{"compound": "GdCl3·6H2O", "space_group": "P2/c", "experiment": "formation enthalpy -2865 kJ/mol for GdCl3(H2O)6 (298 K)", "method": "r2SCAN+rVV10", "ΔE_f [eV atom⁻¹]": -1.41}
{"compound": "NiCu5Ga2", "space_group": "P4/mmm", "method": "r2SCAN", "ΔE_f [eV atom⁻¹]": -0.12}
{"compound": "Hf2Mn7", "space_group": "#12", "method": "r2SCAN", "ΔE_f [eV atom⁻¹]": -0.07}
{"compound": "Ba2O5Ru", "space_group": "#123", "method": "r2SCAN", "ΔE_f [eV atom⁻¹]": -2.10}
{"compound": "Sc4Ru3Ag", "space_group": "R-3m", "method": "r2SCAN", "ΔE_f [eV atom⁻¹]": -0.54}
{"compound": "MnFe", "space_group": "P4/mmm", "method": "r2SCAN", "ΔE_f [eV atom⁻¹]": 0.06}
{"compound": "La4Rh3Pd", "space_group": "Pmm2", "method": "r2SCAN", "ΔE_f [eV atom⁻¹]": -0.80}
{"compound": "Rb3Y3NbS8", "space_group": "R-3m", "method": "r2SCAN+rVV10", "ΔE_f [eV atom⁻¹]": -1.93}
{"compound": "Gd3SbO3", "space_group": "C2/m", "method": "r2SCAN", "ΔE_f [eV atom⁻¹]": -3.03}
{"compound": "Ga4Pt13Y6", "space_group": "#229", "method": "r2SCAN", "ΔE_f [eV atom⁻¹]": -1.17}
{"compound": "B5IMg8N10", "space_group": "#74", "method": "r2SCAN", "ΔE_f [eV atom⁻¹]": -1.12}
{"compound": "La3OY", "space_group": "#221", "method": "r2SCAN+rVV10", "ΔE_f [eV atom⁻¹]": -1.25}